the RPA on the spins' coupling (on r2SCAN+U's orbitals) run on PbMn₂O₆ (P-31m, trigonal) finished: RPA energy difference ΔE = E(AFM) − E(FM) = -9 meV per magnetic atom